Calculated properties

PBE gives Ni₃Pt (P6₃/mmc, #194) a maximum local magnetic moment of 0.74 μB, a J_s of 0.59 T, a Fermi-level spin polarization magnitude of 83 % and an energy change from FM to the most stable non-FM ordering of 31 meV per magnetic atom. Measurements on Ni0.75Pt0.25 (alloy) find a saturation moment per atom of 0.44 μB.